Task: estimate the vdW-DF result for substitutional As on the S site (AsS) (site 1 of 2) in SnPtS2Te2 in P3m1, trigonal (1 in every 8 substituted).
Answer: density of states within about 0.4 eV of the Fermi energy 0.241 states/eV per atom

Q: What does DFT-r2SCAN give for the neutral Hf vacancy (VHf) in ordered Hf0.5Ti0.5N in I41/amd, tetragonal (32-atom host supercell)?
A: The density of states within about 0.4 eV of the Fermi energy is 0.366 states/eV per atom.

Q: What does DFT-r2SCAN give for TiGeSe4 in I41/a, tetragonal?
A: The density of states within about 0.4 eV of the Fermi energy is 0.301 states/eV per atom.

Task: estimate the DFT-PBEsol result for substitutional Ti on the W site (TiW) in NbWMn4 in F-43m, cubic (1 in every 4 substituted).
Answer: density of states within about 0.4 eV of the Fermi energy 1.425 states/eV per atom, spin polarisation of the electronic states near the Fermi level 0.84 % and maximum spin magnetic moment on a single atom 0.226 μB

Task: estimate the DFT-HSE06 result for Ti5Ga2Sn in Fmmm.
Answer: density of states within about 0.4 eV of the Fermi energy 0.842 states/eV per atom

Task: estimate the rMS-RPBEl result for TaTi3C4 in Cmmm, orthorhombic.
Answer: density of states within about 0.4 eV of the Fermi energy 0.231 states/eV per atom

Task: estimate the DFT-PBEsol result for the neutral In vacancy (VIn) in MgInAl in P4/nmm, tetragonal (54-atom host supercell) (remark: doubtful).
Answer: density of states within about 0.4 eV of the Fermi energy 0.474 states/eV per atom

Task: estimate the DFT-PBEsol result for CaNiIn4 in Cmcm, orthorhombic.
Answer: density of states within about 0.4 eV of the Fermi energy 0.391 states/eV per atom

Task: estimate the DFT-PBEsol result for the neutral H interstitial (H_i) in Mg2Rh5NiB2 in P4/mbm, tetragonal (40-atom host supercell).
Answer: density of states within about 0.4 eV of the Fermi energy 0.658 states/eV per atom, spin polarisation of the electronic states near the Fermi level -18.12 %, total spin moment m_s of the cell 3.431 μB and maximum spin magnetic moment on a single atom 0.652 μB

Q: What does r2SCAN+rVV10 give for TiWCr2N2 in P4mm, tetragonal?
A: The density of states within about 0.4 eV of the Fermi energy is 0.395 states/eV per atom.

Q: What does WC give for substitutional Pt on the Pd site (PtPd) in LaPdGa in P-6m2, hexagonal (x_Pt = 16.7%)?
A: The density of states within about 0.4 eV of the Fermi energy is 0.753 states/eV per atom.

Q: What does DFT-HSE06 give for LaFeIrSi2 in I-4m2, tetragonal?
A: The density of states within about 0.4 eV of the Fermi energy is 0.351 states/eV per atom.

Task: estimate the DFT (LDA) result for the neutral W vacancy (VW) in HfWCr4 in F-43m, cubic (24-atom host supercell).
Answer: density of states within about 0.4 eV of the Fermi energy 0.929 states/eV per atom

Task: estimate the MS-PBEl result for the neutral Sb vacancy (VSb) in Mg4SnSb in P4/mmm, tetragonal (48-atom host supercell) (remark: doubtful).
Answer: density of states within about 0.4 eV of the Fermi energy 0.329 states/eV per atom

Q: What does DFT-HSE06 give for the neutral Zr vacancy (VZr) (8-fold site) in Zr5Pb3As in P63/mcm, hexagonal (36-atom host supercell)?
A: The density of states within about 0.4 eV of the Fermi energy is 0.464 states/eV per atom.

Task: estimate the TM result for substitutional Cr on the Zr site (CrZr) in Zr2Si in I4/mcm, tetragonal (x_Cr = 6.25%).
Answer: density of states within about 0.4 eV of the Fermi energy 0.605 states/eV per atom, spin polarisation of the electronic states near the Fermi level 6.43 %, total spin moment m_s of the cell 1.162 μB and maximum spin magnetic moment on a single atom 2.576 μB

Q: What does SG4 give for Ti2CoCu in Fm-3m, cubic?
A: The density of states within about 0.4 eV of the Fermi energy is 1.189 states/eV per atom.

Task: estimate the OFR2 result for a neutral Zr interstitial in Zr2Mo2C3 in R3m (28-atom cell).
Answer: density of states within about 0.4 eV of the Fermi energy 0.415 states/eV per atom

Q: What does N12 give for substitutional Mo on the Ti site (MoTi) in TiTa2NiSi4 in Pmm2, orthorhombic (1 in every 4 substituted)?
A: The density of states within about 0.4 eV of the Fermi energy is 0.548 states/eV per atom.

Task: estimate the optB88-vdW result for the neutral Pd vacancy (VPd) (next to 8 Pd and 4 Ta) in TaPd6Bi in P4/mmm, tetragonal (32-atom host supercell).
Answer: density of states within about 0.4 eV of the Fermi energy 0.552 states/eV per atom

Task: estimate the HISS result for substitutional Pd on the Cu site (PdCu) in NbRh2Cu in P4/mmm, tetragonal (1 in every 8 substituted).
Answer: density of states within about 0.4 eV of the Fermi energy 0.153 states/eV per atom

Q: What does vdW-DF-C09 give for a neutral Cu-on-Zn antisite defect (CuZn) (4-fold site) in Ca2Cu4Zn3Al in P-4m2, tetragonal (30-atom host supercell)?
A: The density of states within about 0.4 eV of the Fermi energy is 0.442 states/eV per atom.

Q: What does r2SCAN+rVV10 give for substitutional Fe on the Bi site (FeBi) in anti-ThCr2Si2-type La2BiO2 (x_Fe = 20%)?
A: The density of states within about 0.4 eV of the Fermi energy is 0.182 states/eV per atom, the spin polarisation of the electronic states near the Fermi level is -12.74 %, the total spin moment m_s of the cell is 2.227 μB and the maximum spin magnetic moment on a single atom is 3.163 μB.

Task: estimate the DFT-PBEsol result for Ca3Ag6SnSi5 in Fmm2.
Answer: density of states within about 0.4 eV of the Fermi energy 0.302 states/eV per atom and mixing energy relative to CaAg2Si2 and CaAg2Sn2 in the I4/mmm structure 13.14 meV per atom

Task: estimate the DFT-r2SCAN result for substitutional Cu on the Pt site (CuPt) in a sheet of PtPdTe3S (1 in every 4 substituted).
Answer: density of states within about 0.4 eV of the Fermi energy 0.385 states/eV per atom

Q: What does HSE12s give for substitutional Co on the Ni site (CoNi) in Ru2NiCuAl4 in Cm, monoclinic (1 in every 4 substituted)?
A: The density of states within about 0.4 eV of the Fermi energy is 0.241 states/eV per atom.

Task: estimate the DFT-r2SCAN result for VPd3 in P63/mmc, hexagonal.
Answer: density of states within about 0.4 eV of the Fermi energy 0.772 states/eV per atom, spin polarisation of the electronic states near the Fermi level 55.17 % and maximum spin magnetic moment on a single atom 1.406 μB

Task: estimate the DFT-HSE06 result for BaCaSb in P4/nmm.
Answer: density of states within about 0.4 eV of the Fermi energy 1.053 states/eV per atom

Q: What does vdW-DF3-opt2 give for Ba5As2 in C2/c, monoclinic?
A: The density of states within about 0.4 eV of the Fermi energy is 0.968 states/eV per atom.

Q: What does DFT-r2SCAN give for the neutral Pt vacancy (VPt) (next to 3 Ga, 4 Pt and 4 Y) in Y2Pt3PdGa2 in P3m1, trigonal (32-atom host supercell)?
A: The density of states within about 0.4 eV of the Fermi energy is 0.485 states/eV per atom.

Q: What does rev-vdW-DF2 give for P substituting for Te (site 1 of 4) in GeSc2Te4 in R3m (6.25% P)?
A: The density of states within about 0.4 eV of the Fermi energy is 0.261 states/eV per atom.

Q: What does optB88-vdW give for Ti2InN MAX phase?
A: The density of states within about 0.4 eV of the Fermi energy is 0.540 states/eV per atom.